First-principles data

When Ta substituting for Al at the Σ5 (310)[001] symmetric tilt grain boundary in θ-CuAl2 (most stable site, one solute atom per 0.91 nm²) is calculated with r2SCAN, the shortest Ta-Al distance from the solute is 2.72 Å, the shortest Ta-Cu distance from the solute is 2.92 Å, the Bader charge of the Ta solute is -0.10 e and the Voronoi volume of the Ta solute is 17.3 Å³.